Formula; Space group; Method; Bulk modulus [GPa]
triclinic C₅H₁₅Cl₂NPW; P1̄, no. 2; r²SCAN+rVV10; 12
C14H16CoN6O4S2; P-1; r²SCAN+rVV10; 15
quaternary Heusler MnFeNiGa; -; r2SCAN meta-GGA; 137
CuMgScSe3; Cmcm; r2SCAN meta-GGA; 61
orthorhombic CoMoTeO₆; P2₁2₁2, no. 18; r²SCAN+U+rVV10; 71
CdBeTe2; P-4m2; r²SCAN+rVV10; 50
monoclinic Ba₃RhAu; P2₁/m, no. 11; r2SCAN meta-GGA; 18
tetragonal AmOCl; P4/nmm, no. 129; r2SCAN meta-GGA; 77
monoclinic YCuGa; C2/m, no. 12; r2SCAN meta-GGA; 87
cubic Sc₁₂Fe₆Sn; Im3̄, no. 204; r2SCAN meta-GGA; 70
triclinic C₉H₁₆B₉CoP₂; P1̄, no. 2; r²SCAN+rVV10; 11
monoclinic CdGeAsP; Cc, no. 9; r2SCAN meta-GGA; 67
monoclinic KDy₂Cl₇; P2₁/c, no. 14; r²SCAN+rVV10; 21
Ni2Ge; P63/mmc; r2SCAN meta-GGA; 198
Y4Ni3Au; Pmm2; r2SCAN meta-GGA; 83
La2Pd3Sb; P63/mmc; r2SCAN meta-GGA; 87